Simulation summary

Formula, System, Method, Remark, Tungsten–oxygen bond length [Å], min. W-Cl bond distance [Å], Longest W–Cl bond [Å], Minimum W–O bond distance to the substrate [Å], max. W-O bond length (adsorbate-substrate) [Å], z coordinate relative to the highest non-hydrogen atom of the slab without adsorbate [Å]
clean α-Al2O3(0001), "W atom (in Cl2OW; bonded to O and 2 Cl, and to 2 O of the surface) of reacted WOCl4 (split into Cl2OW (on Al and O) and 2 × Cl (on Al)), coverage 0.73 per nm²", r2SCAN+rVV10, other products may be lower, 1.68, 2.24, 2.57, 1.76, 2.03, 2.1